Simulation summary

Task: estimate the r²SCAN+rVV10 result for monoclinic In2(BF4)F [Cm, monoclinic].
Answer: effective mass of electrons in the layer plane 0.099 m₀, density of states effective mass for electrons 1.1 m₀, CB effective density of states at 300 K 3e+19 cm⁻³, energy separation to the next conduction band 0.91 eV, hole effective mass mh* 0.21 m₀ and hole effective mass parallel to the layers 0.14 m₀

Q: What does r²SCAN+rVV10 give for C16H10CdN6S2 [P-1]?
A: The effective mass of electrons in the layer plane is 7.2 m₀, the density of states effective mass for electrons is 8.1 m₀, the CB effective density of states at 300 K is 5.8e+20 cm⁻³, the energy separation to the next conduction band is 0.62 eV, the hole effective mass mh* is 13 m₀ and the hole effective mass parallel to the layers is 11 m₀.

Task: estimate the r²SCAN+rVV10 result for triclinic C30H22Co2N4O10 [P-1, triclinic].
Answer: effective mass of electrons in the layer plane 1.5 m₀, density of states effective mass for electrons 2.4 m₀, CB effective density of states at 300 K 9.6e+19 cm⁻³, gap to the next-higher conduction band in the same spin channel 0.34 eV, spin splitting between the conduction band edges 0.13 eV and valence band DOS mass 13 m₀

Task: estimate the r²SCAN+rVV10 result for monoclinic GaIrSe3 [P2_1/m, monoclinic].
Answer: effective mass of electrons in the layer plane 0.81 m₀, density of states effective mass for electrons 1.8 m₀, CB effective density of states at 300 K 5.9e+19 cm⁻³, energy separation to the next conduction band 0.84 eV, hole effective mass mh* 1.2 m₀ and hole effective mass parallel to the layers 1.2 m₀

Q: What does r²SCAN+rVV10 give for monoclinic C14H12CoN4O5 [C2/m, monoclinic]?
A: The effective mass of electrons in the layer plane is 9.7 m₀, the density of states effective mass for electrons is 4.8 m₀, the CB effective density of states at 300 K is 2.6e+20 cm⁻³, the gap to the next-higher conduction band in the same spin channel is 0.12 eV, the spin splitting between the conduction band edges is 0.01 eV and the hole effective mass mh* is 13 m₀.

Q: What does r²SCAN+rVV10 give for monoclinic SnH2F4 [Cc, monoclinic]?
A: The effective mass of electrons in the layer plane is 1.6 m₀, the density of states effective mass for electrons is 3.4 m₀, the CB effective density of states at 300 K is 1.6e+20 cm⁻³, the energy separation to the next conduction band is 0.08 eV, the hole effective mass mh* is 3.9 m₀ and the hole effective mass parallel to the layers is 3.3 m₀.

Task: estimate the r²SCAN+U+rVV10 result for NaCrBr4 [C2/m].
Answer: effective mass of electrons in the layer plane 1.6 m₀, density of states effective mass for electrons 4.0 m₀, CB effective density of states at 300 K 2e+20 cm⁻³, gap to the next-higher conduction band in the same spin channel 0.38 eV, spin splitting between the conduction band edges 1.32 eV and hole effective mass mh* 1.8 m₀

Task: estimate the r²SCAN+rVV10 result for monoclinic C6H8CdClO3P [C2/c, monoclinic].
Answer: effective mass of electrons in the layer plane 1.7 m₀, density of states effective mass for electrons 2.9 m₀, CB effective density of states at 300 K 1.2e+20 cm⁻³, energy separation to the next conduction band 0.00 eV, hole effective mass mh* 9.2 m₀ and hole effective mass parallel to the layers 6.2 m₀